DFT results

## α-quartz SiO2, F_O–F_i, charge 0, C1 symmetry, atom: the defect's F with the longer distance to its nearest Si, with 1 Si as neighbours
r²SCAN results
highest local vibrational mode (LVM) frequency with only this atom allowed to move: 693 cm-1
Einstein wavenumber along the intermediate principal axis (all other atoms fixed): 258 cm-1
single-atom vibrational frequency in the softest direction with all other atoms frozen: 235 cm-1

## baddeleyite-type HfO2, N_i–N_i, charge -1, Ci symmetry, atom: the other of the defect's two N, with 1 N and 3 Hf as neighbours
r²SCAN results
highest local vibrational mode (LVM) frequency with only this atom allowed to move: 1461 cm-1
Einstein wavenumber along the intermediate principal axis (all other atoms fixed): 564 cm-1
single-atom vibrational frequency in the softest direction with all other atoms frozen: 389 cm-1

## theta-Al2O3 in C2/m, vacancy of O next to interstitial H, charge -1, at a 3-fold site of O, Cs symmetry, atom: the defect's H, with 2 Al as neighbours
r²SCAN results
highest local vibrational mode (LVM) frequency with only this atom allowed to move: 2129 cm-1
Einstein wavenumber along the intermediate principal axis (all other atoms fixed): 1660 cm-1
single-atom vibrational frequency in the softest direction with all other atoms frozen: 1144 cm-1

## Si, N_Si–O_i, charge 0, C1 symmetry, atom: the defect's O, with 2 Si as neighbours
r²SCAN results
highest local vibrational mode (LVM) frequency with only this atom allowed to move: 969 cm-1
Einstein wavenumber along the intermediate principal axis (all other atoms fixed): 306 cm-1
single-atom vibrational frequency in the softest direction with all other atoms frozen: 192 cm-1

## beta-Si3N4, P_Si–P_Si, charge 0, Cs symmetry, atom: the defect's P, with 4 N as neighbours
r²SCAN results
highest local vibrational mode (LVM) frequency with only this atom allowed to move: 748 cm-1
Einstein wavenumber along the intermediate principal axis (all other atoms fixed): 591 cm-1
single-atom vibrational frequency in the softest direction with all other atoms frozen: 563 cm-1

## 4H-SiC in P6_3mc, Cl_C–N_C, 4H polytype, charge 0, C1 symmetry, atom: the defect's N, with 3 Si as neighbours
r²SCAN results
remark: the structure may be metastable in r2SCAN
highest local vibrational mode (LVM) frequency with only this atom allowed to move: 794 cm-1
Einstein wavenumber along the intermediate principal axis (all other atoms fixed): 786 cm-1
single-atom vibrational frequency in the softest direction with all other atoms frozen: 361 cm-1